First-principles data

amorphous InGaZnO4, O atom (bonded to 1 In and 2 Ga; to 2 Ga and 1 Zn without the defect; 3.87 Å from the defect) at interstitial H (charge -1; as a hydroxyl; nearest metals Zn at 2.2 Å, Ga at 2.4 Å, Ga at 2.6 Å, In at 2.7 Å and Ga at 3.1 Å) by LAK on r2SCAN geometries (remark: such values missed their lab check; a learned potential made the glass; the structure isn't a minimum in HSE06; metals trap two of the electrons, and in HSE06 such forms are almost never as stable as charge +1; includes a lasting rearrangement of the glass) → NQCC C_Q for ¹⁷O 3.68 MHz
amorphous indium gallium zinc oxide with an atomic ratio of In:Ga:Zn = 3:2:1, O atom (bonded to 2 In, 1 Ga and 1 Zn; 3.23 Å from the defect) at an O vacancy (charge +2; the missing O was bonded to 4 In; nearest metals In at 2.4 Å, In at 2.6 Å, In at 2.6 Å, In at 2.7 Å and Ga at 3.8 Å) by HSE06 on r2SCAN geometries (remark: such values missed their lab check; a learned potential made the glass) → NQCC C_Q for ¹⁷O 2.29 MHz
amorphous indium gallium zinc oxide with an atomic ratio of In:Ga:Zn = 2:1:1, O atom (bonded to 2 In, 1 Ga and 1 Zn at 1.85 to 2.65 Å), quenched sample no. 6, free of defects by r2SCAN with semicore states (remark: such values missed their lab check; a learned potential made the glass) → NQCC C_Q for ¹⁷O 3.67 MHz
amorphous indium gallium zinc oxide with an atomic ratio of In:Ga:Zn = 5:1:3, O atom (bonded to 2 In and 1 Ga; 2.54 Å from the defect) at an O vacancy (charge +2; the missing O was bonded to 3 In; nearest metals In at 2.1 Å, In at 2.4 Å, In at 2.5 Å, Ga at 3.1 Å and Zn at 3.5 Å) by LAK on r2SCAN geometries (remark: such values missed their lab check; a learned potential made the glass) → NQCC C_Q for ¹⁷O 3.19 MHz
indium zinc oxide (amorphous, 1 In per 1 Zn), O atom (bonded to 2 In and 2 Zn; 3.24 Å from the defect) at an O vacancy (charge 0; the missing O was bonded to 3 In and 1 Zn; nearest metals In at 2.0 Å, In at 2.4 Å, Zn at 2.6 Å, In at 2.8 Å and Zn at 3.4 Å) by LAK on r2SCAN geometries (remark: such values missed their lab check; a learned potential made the glass) → NQCC C_Q for ¹⁷O 2.19 MHz
amorphous In2O3, O atom (bonded to 4 In; 3.49 Å from the defect) at an O vacancy (charge +2; the missing O was bonded to 3 In; nearest metals In at 2.4 Å, In at 2.6 Å, In at 2.8 Å, In at 3.8 Å and In at 3.9 Å) by LAK on r2SCAN geometries (remark: such values missed their lab check; a learned potential made the glass) → NQCC C_Q for ¹⁷O -2.05 MHz
amorphous indium gallium zinc oxide with an atomic ratio of In:Ga:Zn = 1:3:6, O atom (bonded to 2 Ga and 1 Zn at 1.82 to 2.01 Å), quenched sample no. 3, free of defects by DFT-r2SCAN (remark: such values missed their lab check; a learned potential made the glass) → NQCC C_Q for ¹⁷O 4.77 MHz, EFG asymmetry parameter η 0.45
amorphous In-Zn oxide (In:Zn = 1:3), O atom (bonded to 3 In and 1 Zn; 3.13 Å from the defect) at an O vacancy holding one H (charge +1; as H on metal; the missing O was bonded to 1 In and 3 Zn; nearest metals Zn at 2.0 Å, Zn at 2.0 Å, In at 2.4 Å, Zn at 2.4 Å and Zn at 3.2 Å) by LAK on r2SCAN geometries (remark: such values missed their lab check; a learned potential made the glass) → NQCC C_Q for ¹⁷O 2.86 MHz
amorphous indium gallium zinc oxide with an atomic ratio of In:Ga:Zn = 1:2:1, O atom (bonded to 1 In, 1 Ga and 1 Zn; 2.76 Å from the defect) at an O vacancy holding two H (charge +2; as one H on metal and a hydroxyl; the missing O was bonded to 2 In, 1 Ga and 1 Zn; nearest metals Zn at 2.0 Å, Ga at 2.1 Å, In at 2.5 Å, In at 2.9 Å and Ga at 3.2 Å) by DFT-r2SCAN (remark: such values missed their lab check; a learned potential made the glass) → NQCC C_Q for ¹⁷O 4.31 MHz, EFG asymmetry parameter η 0.45
amorphous indium gallium zinc oxide with an atomic ratio of In:Ga:Zn = 2:2:1, O atom (bonded to 4 In at 2.05 to 2.33 Å), quenched sample no. 6, free of defects by HSE06 on r2SCAN geometries (remark: such values missed their lab check; a learned potential made the glass) → NQCC C_Q for ¹⁷O 2.35 MHz
amorphous indium gallium zinc oxide with an atomic ratio of In:Ga:Zn = 1:3:2, O atom (bonded to 2 Ga and 2 Zn; 2.98 Å from the defect) at an O vacancy holding one H (charge -1; as H on metal; the missing O was bonded to 1 In and 3 Ga; nearest metals Ga at 1.8 Å, Ga at 2.2 Å, In at 2.2 Å, Ga at 2.4 Å and Ga at 3.0 Å) by LAK on r2SCAN geometries (remark: such values missed their lab check; a learned potential made the glass; metals trap two of the electrons, and in HSE06 such forms are almost never as stable as charge +1; includes a lasting rearrangement of the glass) → NQCC C_Q for ¹⁷O 3.73 MHz
amorphous indium gallium zinc oxide with an atomic ratio of In:Ga:Zn = 4:1:1, O atom (neighbours Ga at 1.86 Å (which has 4 O), Ga at 1.99 Å (4 O), In at 2.05 Å (4 O); 2.4 Å from the defect) at an O vacancy holding two H (charge 0; as two H on metals; the missing O was bonded to 3 In and 1 Ga; nearest metals In at 2.2 Å, In at 2.2 Å, In at 2.2 Å, Ga at 2.3 Å and In at 3.1 Å) by DFT-r2SCAN (remark: such values missed their lab check; a learned potential made the glass) → NQCC C_Q for ¹⁷O 4.49 MHz, EFG asymmetry parameter η 0.27
amorphous indium gallium zinc oxide with an atomic ratio of In:Ga:Zn = 4:2:3, O atom (bonded to 2 In, 1 Ga and 1 Zn at 1.93 to 2.17 Å), quenched sample no. 6, free of defects by LAK on r2SCAN geometries (remark: such values missed their lab check; a learned potential made the glass; the sign means little, as η is near 1) → NQCC C_Q for ¹⁷O 2.29 MHz
amorphous indium gallium zinc oxide with an atomic ratio of In:Ga:Zn = 10:1:1, O atom (bonded to 2 In and 1 Ga; 3.22 Å from the defect) at interstitial H (charge +1; as a hydroxyl; nearest metals In at 2.5 Å, In at 2.7 Å, Zn at 2.7 Å, In at 2.9 Å and In at 3.1 Å) by LAK on r2SCAN geometries (remark: such values missed their lab check; a learned potential made the glass) → NQCC C_Q for ¹⁷O 4.17 MHz
indium gallium oxide (amorphous, 2 In per 1 Ga), O atom (neighbours Ga at 1.79 Å (which has 4 O), Ga at 1.80 Å (4 O); 2.17 Å from the defect) at an O vacancy holding one H (charge +1; as H on metal; the missing O was bonded to 2 In and 1 Ga; nearest metals In at 1.9 Å, In at 2.1 Å, Ga at 2.6 Å, Ga at 3.1 Å and Ga at 3.3 Å) by LAK on r2SCAN geometries (remark: such values missed their lab check; a learned potential made the glass; the sign means little, as η is near 1) → NQCC C_Q for ¹⁷O -4.42 MHz, EFG asymmetry parameter η 0.99